First-principles data

- Rh3AsP (I212121), +2.4% biaxial strain in the (100) plane: HSE lowest zone-center optical phonon frequency (negative if imaginary) -62.57 cm⁻¹
- Cs2ZnCl2Br2 (I4/mmm): GGA-PBEsol Hill shear modulus 6.91 GPa, modulus of elasticity (Hill average) 18.26 GPa, elastic stiffness c11 30.67 GPa, elastic stiffness c12 12.05 GPa, elastic stiffness c13 9.68 GPa
- Be3ZnO4 (I-42m): r²SCAN lattice parameter a 4.029 Å, c-axis length 7.852 Å, density 4.075 g/cm³, average nearest-neighbor distance 1.696 Å
- Ti2VAu (P42/mmc): HISS (remark: without LO-TO splitting) highest-frequency Γ mode without LO–TO splitting 375 cm⁻¹